crystal; space group; system; functional; dNN(Sc) in the bulk [angstrom]; Löwdin atomic charge on Sc (bulk) [e]
W; Im-3m; W-site Sc impurity at the edge dislocation (b = 1/2⟨111⟩), 1/2⟨111⟩(110) slip system, dislocation line along ⟨112⟩, one defect every 7.7 Å along the dislocation; DFT-PBEsol; 2.77; 0.16